Computed values

With PBEsol (partly with r2SCAN force constants) + T-matrix and Boltzmann transport, we obtain for H on N's site in BN (F-43m) (charge -2, H relaxed off the site, like an interstitial beside a vacancy, no free-carrier scattering, 1e20 defects/cm³, 300 K, relaxation-time approximation) (remark: the same calculation in r2SCAN missed its lab check on dopants that give free carriers; the defect's scattering is probably a little low; from a small supercell, whose images affect the defect strongly; rough, as a distortion around the defect is nearly unstable) a phonon frequency at 50% cumulative lattice thermal conductivity of 6.4 THz and a phonon MFP Λ at κ_cum/κL = 50% of 330 nm. Calculations on Ta5Ga3 (I4/mcm) (r2SCAN structure) with r2SCAN + spin-orbit coupling + Boltzmann transport with a constant mean free path (remark: not checked against measurements) yield a Δρ⊥/ρ0 (orbital, averaged over three axes, Bλ = 100 T·nm) of 2.6 %, a Δρ⊥/ρ0 (orbital, averaged over three axes, Bλ = 1000 T·nm) of 66 %, a longitudinal orbital MR ratio [ρ(B) − ρ(0)]/ρ(0) at Bℓ = 100 T nm, three-axis mean of 1.2 % and a longitudinal orbital MR ratio [ρ(B) − ρ(0)]/ρ(0) at Bℓ = 1000 T nm, three-axis mean of 25 %. Calculations on a substitutional gold atom neighboring interstitial fluorine (Au_Si–F_i) in diamond cubic Si (charge +1, Cs but nearly C3v symmetry, local vibrational mode: the only one found about its light atoms, mainly a stretch of Si-F) with RPBE at r2SCAN's lattice (remark: further local modes may be missing) yield a harmonic mode frequency ω (64-site supercell, Brillouin zone sampled at one point) of 767 1/cm. Calculations on the gas-phase electron-impact dissociative ionization RuH2(CO)3 + e⁻ → H⁺ + RuH(CO)3 + 2e⁻ with B2GP-PLYP-D3(BJ)//ωB97X-D3(BJ) (remark: not checked against measurements) yield a thermochemical threshold at 0 K of 16.52 eV. Calculations on Se on O's site in alpha-quartz SiO2 (P3221) with HSE06 hybrid DFT (remark: a charge may not be stable; the carriers may be the host's own) yield a most positive thermodynamically stable charge state of 2 e and a lowest charge state that is stable of -2 e. Calculations on interstitial chromium (Cr_i) in ordered Ge0.25Si0.75 (P-4m2, no. 115) (chemically ordered alloy, elemental reservoirs (Δμi = 0 for all species)) with r2SCAN with HSE06 band edges (remark: a lower state may be missing; not checked against measurements) yield a defect formation energy at mid-gap of 1.67 eV and a defect charge state q (EF at midgap) of 1 e. Calculations on the reaction OH* + PhSH → SPh* + H2O (PhSH = benzenethiol) on amorphous HfO2 surface with an OH density of 6.7 nm⁻² (lateral cell area 1.19 nm², under 10 Pa of gas) with transition-state theory on optB88-vdW//r2SCAN+rVV10 (remark: r2SCAN+rVV10 missed its lab check on sticking probabilities; an approximate top, which may be no true saddle; one patch of a glass that a learned potential made; the product can fall back, so it assumes a further step that takes 1 s; with estimated vibrations) yield a log10(net TOF / s⁻¹) at 150 °C, without competing reactions of -3.6, a log10(net TOF / s⁻¹) at 250 °C, without competing reactions of -4.8, a log10(net TOF / s⁻¹) at 350 °C, without competing reactions of -3.7 and a log10(net TOF / s⁻¹) at 450 °C, without competing reactions of -2.8. With transition-state theory on optB88-vdW//r2SCAN+rVV10 (no better than guessing on published processes), we obtain for the initial uptake of HfCl4 after the inhibitor (dimethylamino)trimethylsilane (100 Pa; a layer with a one-molecule gap in each cell wherever it stays) on pristine Cu(111) compared to a-HfO2 with a surface OH density of 6.7 per nm² (at 10 Pa precursor) (remark: r2SCAN+rVV10 missed its lab check on sticking probabilities; first steps on ideal surfaces, not a film's selectivity; one patch of a glass that a learned potential made; the limits are for a further step that takes 1 s or no time; this approach missed its lab check on selectivity; uptake on HfO2 may be too high) a lower bound on log10(r_uptake on Cu(111) / r_uptake on HfO2) at 150 °C of -8.1, a lower bound on log10(r_uptake on Cu(111) / r_uptake on HfO2) at 250 °C of -9.6, an upper limit of log10(R_Cu(111)/R_HfO2) for uptake at 150 °C of 0.0 and an upper limit of log10(R_Cu(111)/R_HfO2) for uptake at 250 °C of 0.0. Calculations on the 8-formula-unit anatase TiO2 supercell with 1 Hf substituted for Ti (space group P-42m, zero stress) with r2SCAN+rVV10 (remark: not checked against measurements) yield an average Ti bond length of 1.949 Å, an effective number of neighbours coordinating titanium of 5.9, an average Hf bond length of 2.047 Å and an effective number of neighbours coordinating hafnium of 5.9. Calculations on H_i near the a-SiO2/a-InGaZnO4 interface (4.0 Å from interface 2 in a-InGaZnO4, bonded to 1 O for q = +1 and to 1 Ga for q = -1) with HSE06 hybrid DFT (remark: one site in one model; shallow levels aren't counted; its depth differs with its charge) yield a charge state stable throughout the band gap of amorphous InGaZnO4 of 1 e. With ωB97M-V//ωB97X-D3(BJ), we obtain for the gas-phase dissociative electron attachment e⁻ + Ta(SiMe3)Cl4 → Ta(SiMe3)Cl3 + Cl⁻ (remark: not checked against measurements) a thermochemical threshold at 0 K of 0.27 eV. With DFT (PBEsol), we obtain for tetragonal (P42/nmc) ZrO2 doped with 6.25 at.% Ge (cation basis) (lattice-matched to the polar phase's (001) plane under -2% biaxial strain, own minimum-energy orientation, cation disorder from a single Zr30Ge2O64 SQS) (remark: the same calculation in r2SCAN+rVV10 missed its lab check) an energy relative to the polar orthorhombic Pca2_1 film of -22.6 meV per formula unit.